Within PET-OMAD-S (machine-learned potential), a 2D form of Al2Ga4Se3S3 is found to have a ΔE_mix vs. isostructural 2D Ga2SeS and 2D Al2SeS of 0.143 meV/atom.